Calculated properties

Crystal, Symmetry, Case, Theory, Remark, Result
VBiO5, C2/c, +1.5% biaxial strain in the (001) plane, PBEsol, doubtful, one-third of the trace of the high-frequency dielectric tensor 5.101; directionally averaged long-wavelength refractive index 2.259
ScLaRu2Sn2, P4mm, -, r2SCAN, -, intrinsic resistivity at 300 K 53.5 micro-ohm cm